Au2Yb(110) surface in #139 (7.8-Å-thick slab) was studied in HSE06, where its calculated electronic band gap equals 0.00 eV.

Nb9Ta2(001) surface in #12 (18.6-Å-thick slab) was studied in r2SCAN+SOC, where its calculated electronic band gap equals 0.00 eV.

GeC in #10 was studied in HSE06, where its calculated electronic band gap equals 0.88 eV.

ZnRh2Y2(010) surface in #71 (11.6-Å-thick slab) was studied in HSE03, where its calculated electronic band gap equals 0.00 eV.

Zr2N2BrI in #25 was studied in DD-RSH-CAM, where its calculated electronic band gap equals 2.79 eV.

CrNa3O4(100) surface in #121 (10.0-Å-thick slab) was studied in HSE06 (remark: doubtful), where its calculated electronic band gap equals 0.89 eV.

In experiments on bulk BaSi2 (orthorhombic BaSi2 type, Pnma), the band gap is 1.3 eV (300 K, indirect). Within r2SCAN, SrSi2-type BaSi2(001) surface (5.0-Å-thick slab) is found to have a calculated electronic band gap of 0.00 eV.

Cu4PtRh(110) surface in #123 (7.7-Å-thick slab) was studied in r2SCAN, where its calculated electronic band gap equals 0.00 eV.

Within HISS, Rh2FeTi3(101) surface in #123 (8.4-Å-thick slab) is found to have a calculated electronic band gap of 0.00 eV.

Within HSEsol+SOC, HgPd(001) surface in #198 (13.0-Å-thick slab) is found to have a calculated electronic band gap of 0.00 eV.

Within HSE06, the (110) surface of Y2RuNi in P4/mmm (9.5 Å film) is found to have a calculated electronic band gap of 0.00 eV.

CoRh4V4(001) surface in #139 (7.3-Å-thick slab) was studied in HISS, where its calculated electronic band gap equals 0.00 eV.

InAu2Zr3(101) surface in #123 (12.0-Å-thick slab) was studied in HSE06, where its calculated electronic band gap equals 0.00 eV.

Within r2SCAN+D3(BJ)-ATM, GaCu2Ca2(100) surface in #71 (4.2-Å-thick slab) is found to have a calculated electronic band gap of 0.00 eV.

Within HSEsol, the (001) surface of CrPd4 in I4/m (3.9 Å film) (remark: not the ground state) is found to have a calculated electronic band gap of 0.00 eV.

Co2CsP2 in #139 was studied in PBEsol+DMFT, where its calculated electronic band gap equals 0.00 eV.

Zn3Cu2Au4 in #12 was studied in HISS, where its calculated electronic band gap equals 0.00 eV.

Within r2SCAN, SrI2 in #61 is found to have a calculated electronic band gap of 4.56 eV.

Within PBEsol, a (100)-oriented slab of CuPd2Zr (thickness ≈ 8 Å, indexed as {110} in the underlying tetragonal cell) is found to have a calculated electronic band gap of 0.00 eV.

Experiment gives bulk Li2O (Fm-3m) a band gap of 8.0 eV (single crystal). Li2O(010) surface in #62 (7.7-Å-thick slab) was studied in r2SCAN+rVV10, where its calculated electronic band gap equals 3.10 eV.

Within GAM, Al8GaScN10 in #12 is found to have a calculated electronic band gap of 2.98 eV.

Al3Cu4W(110) surface in #123 (3.9-Å-thick slab) was studied in HSE06, where its calculated electronic band gap equals 0.00 eV.

Within HSE06, Mo5Ta2(10-11) surface in #166 (7.6-Å-thick slab) is found to have a calculated electronic band gap of 0.00 eV.

Within HSEsol, a nanosheet of NiNbTe5 in #63 (1 monolayer) is found to have a calculated electronic band gap of 0.00 eV.

YMoN3 in Ama2 was studied in HSE06, where its calculated electronic band gap equals 2.02 eV.

Within LDA, CeO(001) surface in #225 (7.4-Å-thick slab) is found to have a calculated electronic band gap of 0.00 eV.

HgCdS2(10-10) surface in #166 (7.1-Å-thick slab) was studied in HSE06, where its calculated electronic band gap equals 1.20 eV.

Within BEEF-vdW, Sc4GeBiTe2 in #10 is found to have a calculated electronic band gap of 0.00 eV.

AlGaBAs3(010) surface in #8 (9.4-Å-thick slab) was studied in LDA, where its calculated electronic band gap equals 0.70 eV.

Within HSE06, HgCdSSe(100) surface in #31 (6.3-Å-thick slab) is found to have a calculated electronic band gap of 2.32 eV.

Within HSE06, a (101)-oriented slab of Sc2Sb (thickness of about 7 Å, with substitution of the outermost Sc by Lu) is found to have a calculated electronic band gap of 0.00 eV.

Within PBEsol, the (010) surface of HgZn3STe3 in Amm2 (12.7 Å film) is found to have a calculated electronic band gap of 0.27 eV.